First-principles data

We ran DFT-HSE06 on a substitutional Sb impurity at the Ga site (Sb(Ga)) in 3C-GaP (charge -1, spin 1/2, about C3v symmetry, nucleus: P with 4 Ga at 2.36 to 2.37 Å, 6.65 Å from the atom with the most spin, mean of 3 alike) (remark: the isotropic part lacks core polarization) and found that its principal ³¹P hyperfine value (smallest in size) is 27.7 MHz, its principal ³¹P hyperfine value (middle in size) is 28.9 MHz and its principal ³¹P hyperfine value (largest in size) is 35.0 MHz.

When the complex formed by a substitutional P impurity at the Si site and a H interstitial defect (P(Si)–Hᵢ) in zircon-type O₄SiZr (charge -1, spin 1/2, about C1 symmetry, nucleus: P with 1 H at 1.38 Å and 4 O at 1.58 to 1.71 Å, part of the defect, 3.83 Å from the atom with the most spin) is calculated with DFT-HSE06 (remark: this charge is never the stable one; the isotropic part lacks core polarization), the principal ³¹P hyperfine value (smallest in size) is -0.15 MHz, the principal ³¹P hyperfine value (middle in size) is -1.32 MHz and the principal ³¹P hyperfine value (largest in size) is 5.99 MHz.